* skutterudite IrAs₃, Co_{Ir}, 1 out of 8: r2SCAN substitution energy 0.97 eV
* Ga₂NAs (space group Pm), C_{N} (site 3 of 3), 1 out of 6: r2SCAN substitution energy 1.21 eV
* ZrWMo₂S₈ (space group P-6m2), Cr_{Mo}, 1 out of 6: PBEsol (remark: doubtful: it includes the strain energy of another functional's geometry) substitution energy 0.96 eV
* Mn3RhN (space group P-4m2), Al substituting for Rh, 1 in 8: PET-OMat-S (machine-learned potential) (remark: doubtful) substitution energy -0.17 eV
* PbSnSSe (space group Cm), Br_{S} (site 1 of 2), 1 out of 9: optPBE-vdW (remark: doubtful: it includes the strain energy of another functional's geometry) substitution energy -0.07 eV
* ordered Sn₀.₁Ge₀.₂Si₀.₇ (space group Imm2), Co_{Si} (site 4 of 7), 1 out of 35: PBEsol substitution energy 1.15 eV
* Cd₅ZnS₅Te (space group P3m1), Tl_{Cd} (site 3 of 5), 1 out of 20: AM05 (remark: doubtful: it includes the strain energy of another functional's geometry) substitution energy 1.44 eV
* ordered MgSnP₁.₅As₀.₅ (space group C2), In_{Mg}, 1 out of 12: SevenNet-0 (machine-learned potential) substitution energy 0.56 eV